DFT results

Crystal  Space group  System  Functional  Remark  Result
aminated monoclinic HfO2(001), with 3.8 bridging NH2 and 3.8 bridging OH per nm²  -  reaction N-H* + HfCl4 → N-HfCl3* + HCl (first ligand exchange), slab model with a 1.06 nm² lateral cell  r2SCAN+rVV10  this method missed its lab check on barriers; other bonds change too  activation barrier (from the adsorbed state) 1.87 eV; transition-state energy (relative to the separated reactants) -0.52 eV; reverse barrier (from the adsorbed products) 0.07 eV; overall barrier (largest rise from any state to a later one, desorption included) 2.16 eV
gaseous Zn(CF3)⁻  -  singlet, anion of: (trifluoromethyl)zinc  ωB97X-D3(BJ)  -  Zn-C distance 2.302 Å
amorphous hydrogenated silicon nitride (SiN:H) with 20 atomic percent hydrogen (simulation cell Si₄₄N₆₂H₂₆)  -  one HF molecule, at one supercell's bottleneck, ringed by 8 Si and 8 N atoms and centred 1.42 Å from the nearest atom of the empty host, with a closest H–N contact of 1.31 Å  r2SCAN+rVV10  not checked against measurements; the glass is a bond-switching model; for the intact gas, which may also react with the glass; one of the path's saddles is unconfirmed, so the barrier may be too low  barrier to permeation (highest point of the easiest path through the glass, relative to the free gas) 0.19 eV; barrier to diffusion (highest point of the easiest path through the glass, relative to the lowest site) 0.98 eV; zero-point correction to the barrier to permeation 0.05 eV
Si(100)-(2×1), with one NH2 and one H on each dimer, and every NH2 on the same side of the row  -  band of the rock of NH2 bonded to Si (4 modes per cell) at the reacting site before the step N-H* + HfCl4 → N-HfCl3* + HCl, 1.2 nm² cell  r2SCAN+rVV10  -  harmonic wavenumber (intensity-weighted mean) 869 cm-1; harmonic wavenumber with D in place of H 654 cm-1
HCOOH on an initially clean (110) surface of RuO₂  -  molecular adsorbate, areal density 0.85 nm⁻²  rev-vdW-DF2  the same calculation in r2SCAN+rVV10 missed its lab check; at best metastable, as a reacted form is lower in r2SCAN+rVV10  adsorption energy (negative if bound) -1.30 eV
reaction Co(Cp)* → Co* + (Cp)* on Al/Co-terminated CoAl(110)  -  -  harmonic transition-state theory on r2SCAN+rVV10//rev-vdW-DF2  the same calculation in rev-vdW-DF2 missed its lab check on barriers; the energy of spin polarization is rev-vdW-DF2's; the program warned about an electronic state; may be too high, as its change with spin is borrowed; a much lower path may exist; DFT didn't follow the whole path; the slab's lower magnetic state isn't used  log10 of the backward rate constant in s⁻¹ (300 °C, per site at unit coverages) 7.9
gas-phase reaction SiCl3I → SiCl2I + Cl  -  -  r2SCAN-D4//PBE0-D3(BJ)  -  bond dissociation enthalpy at 298 K 427.6 kJ/mol
Mg2Ir5BeB2  P4/mbm  r2SCAN structure  PBEsol + Boltzmann transport with a constant relaxation time  the same calculation in r2SCAN missed its lab check on Hall coefficients for a constant mean free path; may not be converged; so anisotropic that a polycrystal's value can lie far from the mean  ordinary weak-field Hall coefficient at 295 K (negative if electron-like) (field along a) 1.36 ×10⁻¹⁰ m³/C; ordinary weak-field Hall coefficient at 295 K (negative if electron-like) (field along c) 4.16 ×10⁻¹⁰ m³/C; ordinary weak-field Hall coefficient at 295 K (negative if electron-like) (averaged over directions) 2.29 ×10⁻¹⁰ m³/C